monoclinic HfO₂, C_O-Liᵢ pair, net charge +1, at the O lattice position having 4 Hf atoms 2.14 to 2.25 Å away by r2SCAN meta-GGA (remark: such values missed their lab check) => initial-state O 1s binding-energy shift from the perfect crystal (one atom 3.5 Å from the defect's centre) 0.16 eV, initial-state O 1s binding-energy shift from the perfect crystal (one atom 3.6 Å from the defect's centre) 0.00 eV, initial-state O 1s binding-energy shift from the perfect crystal (one atom 3.9 Å from the defect's centre) 0.46 eV, initial-state O 1s binding-energy shift from the perfect crystal (one atom 5.6 Å from the defect's centre) 0.35 eV
monoclinic ZrO₂ (P2₁/c), Ca_Zr-Cl_O pair, net charge -1, at the O lattice position having 3 Zr atoms 2.05 to 2.16 Å away by r2SCAN meta-GGA (remark: such values missed their lab check) => initial-state O 1s binding-energy shift from the perfect crystal (one atom 3.7 Å from the defect's centre) 0.04 eV, initial-state O 1s binding-energy shift from the perfect crystal (one atom 3.9 Å from the defect's centre, the lower in value of 2 sorts there) -0.28 eV, initial-state O 1s binding-energy shift from the perfect crystal (one atom 3.9 Å from the defect's centre, the higher in value of 2 sorts there) -0.10 eV